Formula; Symmetry; Case; Functional; Resistivity at 300 K [μΩ cm]
PdCu3; Cmcm; on the lattice of PdZn3; r²SCAN; 5